BaCaZnP₂ (space group #36) by r2SCAN+rVV10 -> theoretical E_g 0.85 eV